Simulation summary

r2SCAN on r2SCAN+rVV10 geometries predicts that an O atom (bonded to O and 2 Hf of the surface) of adsorbed atomic O on am-HfO₂ with a surface OH concentration of 6.7 per nm² (coverage 0.84 per nm²) (remark: one small patch, and a learned potential made the glass; a bond of the surface opens; less sure, as electrons probably drifted into a level that the hole pulls down) has a final-state Bader charge of O, including the core-hole charge of -0.39 e and a core-hole-induced increase in the adsorbate's Bader electron count (overestimates CT) of 0.71.
r2SCAN on r2SCAN+rVV10 geometries predicts that an O atom (in a molecule with no bond to the surface; bonded to C; accepting an H bond from O) of intact adsorbed HCOOH on TMS-functionalized α-cristobalite SiO₂(101) with 2.4 O-TMS and 2.4 OH per nm² (coverage 0.61 per nm²) (remark: one of several forms of this termination; at best metastable, as a reacted form is lower) has a ground-state q_Bader(O) of -1.22 e, a final-state Bader charge of O, including the core-hole charge of -0.68 e and a core-hole-induced increase in the adsorbate's Bader electron count (overestimates CT) of 0.11.
r2SCAN on r2SCAN+rVV10 geometries predicts that an O atom (bonded to C; one of 3 alike) of intact adsorbed Mo(CO)6 on clean Mo(110) (coverage 0.89 per nm²) (remark: partly dissociated, with a bond stretched by over 18%; a charge-transfer final state, so the main line may lie higher) has a final-state Bader charge of O, including the core-hole charge of -0.72 e and a core-hole-induced increase in the adsorbate's Bader electron count (overestimates CT) of 0.86.
r2SCAN on r2SCAN+rVV10 geometries predicts that a surface O atom (bonded to 3 La, and to Hf of the adsorbate; 0.9 Å below the adsorbate-free surface's top heavy atom) beside the adsorbed product of the step O-H* + HfCl4 → O-HfCl3* + HCl on hydroxylated h-La₂O₃(0001) with 10.0 OH nm⁻² (coverage 0.83 per nm²) (remark: one of several forms of this termination; the surface is metastable, as it has a lower form; the product may have lower forms) has a ground-state q_Bader(O) of -1.30 e.
DFT (r2SCAN) predicts that a substitutional F impurity at the O site adjacent to a substitutional Mg impurity at the Zn site in wurtzite zinc oxide [P6₃mc] (charge +1, atom: O with 1 Mg at 1.94 Å and 3 Zn at 1.97 to 1.98 Å, 1.9 Å from the defect) has an O Bader charge q (ground state) of -1.36 e and a defect-induced change in the Bader charge on oxygen of -0.09 e.
r2SCAN on r2SCAN+rVV10 geometries gives a surface O atom (bonded to 5 Mg, and to O of the adsorbate; 0.1 Å below the adsorbate-free surface's top heavy atom) beside adsorbed atomic O on pristine MgO (100) facet (coverage 0.71 per nm²) (remark: less sure, as electrons probably drifted into a level that the hole pulls down) a final-state Bader charge of O, including the core-hole charge of -0.57 e.
r2SCAN on r2SCAN+rVV10 geometries gives an O atom (in CO; bonded to C) of reacted W(CO)6 (split into C5O5W (on Ru) and CO (on Ru)) on Ru(0001), with a quarter layer of O in hcp hollows (2×2) (coverage 0.99 per nm²) (remark: other products may be lower) a ground-state q_Bader(O) of -1.14 e, a final-state Bader charge of O, including the core-hole charge of -0.72 e and a core-hole-induced increase in the adsorbate's Bader electron count (overestimates CT) of 0.98.
r2SCAN on r2SCAN+rVV10 geometries predicts that an O atom (bonded to C, and to Si of the surface) of intact adsorbed acetic acid on bare Si(100) in the p(2×2) buckled-dimer reconstruction (coverage 0.85 per nm²) has a ground-state q_Bader(O) of -1.34 e, a final-state Bader charge of O, including the core-hole charge of -0.80 e and a core-hole-induced increase in the adsorbate's Bader electron count (overestimates CT) of 0.38.